First-principles data

DFT (r2SCAN) predicts that an O atom (bonded to 2 In, 1 Ga and 1 Zn; 3.29 Å from the defect) at an O vacancy (charge 0; the missing O was bonded to 1 In and 3 Zn; nearest metals Zn at 1.7 Å, Zn at 1.9 Å, In at 2.0 Å, Zn at 2.5 Å and Ga at 3.5 Å) in amorphous form of InGaZnO₄ (remark: such values missed their lab check; a learned potential made the glass; it may ionize in a larger cell) has a ¹⁷O quadrupolar coupling constant C_Q of 1.46 MHz and a quadrupolar asymmetry parameter η_Q of 0.31.